First-principles data

| Compound | System | Functional | Remark | Result |
|---|---|---|---|---|
| a 6-atom Ir cluster on α-cristobalite SiO2(101) with 4.9 single silanols per nm² | lowest form found, unreacted with the surface | r2SCAN+rVV10 | this method missed its lab check; may include a change of the surface itself; rests on an intact structure that is metastable against reacting with the surface; the program warned about an electronic state | E_b = [n E_adatom/slab − E_cluster/slab − (n − 1) E_slab]/n 3.00 eV; energy required to detach a single atom from the cluster onto the bare surface as an isolated adatom 4.52 eV; energy per atom relative to the bulk metal 3.26 eV; binding energy per atom relative to free atoms (positive = bound) 4.32 eV; E_4 + E_2 − E_N (adsorbed clusters, N the total number of atoms) 4.64 eV; E_3 + E_3 − E_N (adsorbed clusters, N the total number of atoms) 5.02 eV |
| cluster of 6 Pd atoms on graphene | most stable structure located, not reacted with the substrate | r2SCAN+rVV10 | this method missed its lab check | E_b = [n E_adatom/slab − E_cluster/slab − (n − 1) E_slab]/n 1.05 eV; energy required to detach a single atom from the cluster onto the bare surface as an isolated adatom 1.64 eV; binding energy per atom relative to free atoms (positive = bound) 2.56 eV; E_4 + E_2 − E_N (adsorbed clusters, N the total number of atoms) 2.48 eV; E_3 + E_3 − E_N (adsorbed clusters, N the total number of atoms) 3.33 eV |